compound & symmetry & theory & result \\
\hline
potassium silver iron fluoride (K$_{2}$AgFeF$_{6}$) & R$\bar{3}$ & r²SCAN+U & calculated E$_{g}$ (direct) 2.18 eV \\
barium copper antimonide (BaCuSb$_{3}$) & Cmcm & r²SCAN+rVV10 & spectral width of the hyperbolic regime 0.83 eV; mean imaginary dielectric constant ε₂ due to interband transitions at wavelengths of 800 to 2500 nm 23 \\
intermetallic CaAu$_{2}$Al$_{4}$ & Pnma & r2SCAN & heat of formation -0.55 eV per atom \\
FrNbAs$_{2}$O$_{8}$ & C2/m & r²SCAN with spin–orbit coupling & spin-orbit-induced spin splitting in the valence band 0.00 meV; valence-band spin-splitting constant 0.00 eV Å; spin-orbit-induced spin splitting in the conduction band 0.00 meV; spin-splitting coefficient α for conduction electrons 0.00 eV Å \\